DFT results

crystal  space group  theory  remark  ΔE<sub>f</sub> [eV per atom]  experiment
YPb2TaO6  Pmm2  MACE-MPA-0 (machine-learned potential)  -  -2.5  -
Ca2ZrPbO6  Fm-3m  optB88-vdW  doubtful: it includes the strain energy of another functional's geometry  -2.7  -
nickel(II) hexafluoroantimonate  No. 2  r2SCAN+rVV10  -  -2.5  -
Ge<sub>2</sub>BiGaSe<sub>5</sub>  No. 156  DFT (LDA)  -  -0.3  -
PbCd<sub>5</sub>S<sub>3</sub>Se<sub>3</sub>  No. 8  SevenNet-0+D3(BJ) (machine-learned potential)  -  -0.6  -
Ag<sub>3</sub>Cl<sub>2</sub>Br  No. 139  DFT-PBEsol  -  -0.4  -
GaTaO4  Cmc21  DFT (LDA)  doubtful: it includes the strain energy of another functional's geometry  -2.5  -
PtSiCSn  No. 160  DFT-PBE  doubtful: it includes the strain energy of another functional's geometry  0.1  -
Nb<sub>2</sub>ZrN<sub>3</sub>  No. 139  PET-OMat-S (machine-learned potential)  -  -1.2  -
RbNiZrF<sub>7</sub>  No. 63  PBE+U  -  -3.4  -
ordered Cd<sub>0.5</sub>Zn<sub>0.5</sub>S<sub>0.5</sub>Se<sub>0.5</sub>  No. 160  PET-OMat-S (machine-learned potential)  -  -0.6  -
Pu2C3-type lutetium sesquicarbide  -  DFT-PBEsol  -  -0.3  -
bismuth niobate  No. 65  PW91  doubtful: it includes the strain energy of another functional's geometry  -2.0  -
ordered Pt<sub>2</sub>Ge<sub>0.5</sub>Si<sub>0.5</sub>  No. 26  DFT-PBEsol  -  -0.5  -
ordered Zr<sub>0.5</sub>Ti<sub>0.5</sub>N  No. 187  revPBE  doubtful: it includes the strain energy of another functional's geometry  -1.7  -
ordered InP<sub>0.5</sub>As<sub>0.5</sub>  No. 166  MACE-MPA-0 (machine-learned potential)  -  0.0  -
CsCl-type CoGa  -  PET-OMat-S (machine-learned potential)  -  -0.3  formation enthalpy = -71 kJ/mol (B2)
LiNbNCl  No. 187  PET-OMat-S (machine-learned potential)  -  -0.8  -
CuAgLi4As2  R3m, no. 160  PET-OMat-S (machine-learned potential)  -  -0.5  -
cristobalite-type BPO4  I-4  DFT (r2SCAN)  -  -2.5  -
cesium hexaiodostannate  No. 225  DFT (LDA)  -  -1.4  -
Ca2GaIn  Amm2  rev-vdW-DF2  -  -0.5  -
PdPtNi6Si8  Pm  MACE-MPA-0 (machine-learned potential)  -  -0.5  -
EuAgSi<sub>2</sub>  No. 141  PBE+U  -  -0.3  -
SnSi5C2Ge4  Cm  PET-OMat-S (machine-learned potential)  -  0.2  -
LuLaPCl  R3m  DFT-PBEsol  -  -1.6  -
InGa<sub>2</sub>As<sub>3</sub>  No. 8  DFT-PBE  -  -0.3  -
Y<sub>3</sub>Sc<sub>2</sub>Al<sub>2</sub>N<sub>7</sub>  No. 160  DFT-PBE  -  -1.5  -
ordered Ta<sub>0.5</sub>Nb<sub>0.5</sub>C  No. 187  DFT (LDA)  -  -0.4  -
Zr4Ni3P8  P-4m2  SevenNet-l3i5 (machine-learned potential)  -  -1.0  -
CdSnTe<sub>2</sub>  No. 99  optB88-vdW  -  -0.1  -
WMo3O12  Pm  DFT (LDA)  doubtful: it includes the strain energy of another functional's geometry  -2.3  -